When monoclinic Sc$_2$O$_2$(SeO$_3$) (space group P2$_1$/c) is calculated with r2SCAN+rVV10, the shear modulus is 54 GPa and the elastic modulus (E) is 136 GPa.